Calculated properties

We ran DFT (r2SCAN) on substitutional Mn on the Fe site (MnFe) in CoFe in P6̄m2 (1 in 18) and found that its energy of substitution is 0.22 eV. We ran r2SCAN+rVV10 on a neutral missing Al atom (VAl) (12-fold site) in CoAl₃ in P3̄m1 (36-atom cell) (remark: doubtful) and found that its total spin moment ms of the cell is 8.114 Bohr magnetons. We ran DFT-LDA on the (100) surface plane of Ga₅PAs₄ in Imm2 (4.0 Å film) (remark: doubtful: it includes the strain energy of another functional's geometry) and found that its E_surf is 0.69 J/m^2. We ran HSE12s+SOC on a (100) film of PtTe₅ (about 10 Å thick) and found that its vacuum work function is 4.86 eV.